{"formula": "strontium hexafluoroplumbate", "sg": "Fm-3m, no. 225", "xc": "SCAN+rVV10", "formation energy from the elements [eV atom⁻¹]": -2.86}